Calculated properties

- wurtzite aluminum nitride, substitutional Ge on the Al site (Ge_Al), 1-in-36 doping, with +2.4% equibiaxial strain parallel to (0001): HSEsol (remark: doubtful) net spin moment of the cell 1 μB
- barium tetrafluorostannate (BaSnF₄) (#129), 2D form, number of layers: 2: PBE+D3(BJ) ionization potential 5.58 eV
- ordered Sn₀.₂₅Si₀.₇₅C (#156), (112̄0) surface plane, slab thickness = 8.0 Å: PET-MAD-S 1.6 (machine-learned potential) surface energy 2.16 J/m²
- NbWMo (#156), (112̄0) surface plane, slab thickness = 4.5 Å: DFT-PBEsol work function 4.49 eV
- CdZn₃S₂Se₂ (#156), neutral Se vacancy defect (Vac_Se) (next to 3 Cd and 1 Zn), 32-atom supercell, referenced to the pure elements: SevenNet-l3i5 (machine-learned potential) defect formation energy 1.68 eV
- TaMoS₃Te (#156), neutral interstitial Ta (Taᵢ), 24-atom host supercell: PBE+D3(BJ) (remark: doubtful: the result may have an error that comes from the set-up or the analysis) largest shift of a host atom 3.065 Å
- In2AlP3 (Imm2): DFT-PBEsol computed band gap 1.29 eV
- Fe₃Ni₂ (#12), neutral Fe vacancy defect (Vac_Fe) (next to 8 Fe and 4 Ni), 30-atom host supercell: DFT-PBE mean outward shift of the defect site's first shell of neighbours -0.038 Å, largest shift of a host atom 0.114 Å
- In2AlGaO6 (P-6m2), neutral O vacancy (next to 3 Ga), 30-atom cell: DFT-PBE computed widest gap near the Fermi level 1.615 eV, computed gap between filled and empty levels 1.615 eV
- BaEuO₂ (#123): DFT-PBE bulk modulus 78 GPa
- CoPd (#166), (112̄0) surface plane, slab thickness = 5.4 Å: DFT-PBE work function 4.53 eV
- In₂GaAlSb₃As (#8): DFT-PBE energy of formation -0.16 eV per atom
- BAlN2, (11-20) film, about 9 Å thick (on the ordered crystal's own axes), with Sc for the outermost Al: optB88-vdW electron affinity 1.03 eV
- Sr₂CoH₆ (#225), (111) surface plane, slab thickness = 17.2 Å: DFT-PBE distance between the film's outermost nuclei 14.90 Å, shortest distance between two atoms 1.606 Å
- SnGe₂SiO₈ (#2): HSE03 computed band gap 3.48 eV
- SnGeO4 (Pmn21), neutral Sn vacancy, 24-atom cell: DFT-PBEsol net spin moment of the cell 4.001 μB, largest spin moment on one atom 0.562 μB
- Ti₅Ge₃ (#193), neutral interstitial Ge (Geᵢ), Ge-rich environment, 32 atoms per supercell: MACE-MPA-0 (machine-learned potential) defect formation energy -0.51 eV
- GeSiCSn (P3m1): MACE-MPA-0 (machine-learned potential) volume 18.7 Å³ per atom
- MnCoCuAl (P4mm), (110) surface, 6.3 Å film: DFT-PBE (remark: not the ground state) density of states within about 0.2 eV of the Fermi level 0.592 states/eV per atom, spin polarisation near the Fermi level -7.66 %, largest spin moment on one atom 3.515 μB
- Mg2SSe (P-4m2), neutral Mg vacancy, 32-atom cell: DFT (LDA) net spin moment of the cell 2 μB, largest spin moment on one atom 0.440 μB
- Ti₄C₃N (#166), substitutional S on the N site (S_N), 1/4 substitution: DFT-r2SCAN density of states within about 0.4 eV of the Fermi level 0.219 states/eV per atom
- Co₄Cu (#71), (001) surface plane, slab thickness = 12.2 Å: DFT-PBE computed band gap 0.00 eV
- ordered Mg₀.₆Zn₀.₄O (#166), substitutional N on the O site (N_O) (site 1 of 3), 1/20 substitution: PBE0 computed widest gap near the Fermi level 2.766 eV, computed gap between filled and empty levels 0.000 eV, net spin moment of the cell 1 μB, largest spin moment on one atom 0.566 μB
- Ge2TeSe, sheet: DFT-PBE ionization potential 4.34 eV